When HfSi₃O₈ [#12] is calculated with r2SCAN, the volume is 8.9 Å³/atom.

We ran SCAN+rVV10 on GaAl4N2As3 [R3m] (+1.5% biaxial strain in the (0001) plane) and found that its volume is 17.7 Å³/atom.

We ran HSE12 on AuRhWV [#47] and found that its volume is 14.5 Å³/atom.

When Al₇Cu [#123] is calculated with PBEsol, the volume is 15.4 Å³/atom.